Computed values

According to rVV10, IBrCl2 (P-1) has an electron effective mass m* of 0.48 m₀.
At the r2SCAN level, Ba4AsTe2I (I4/mmm) shows an electron effective mass m* of 0.37 m₀.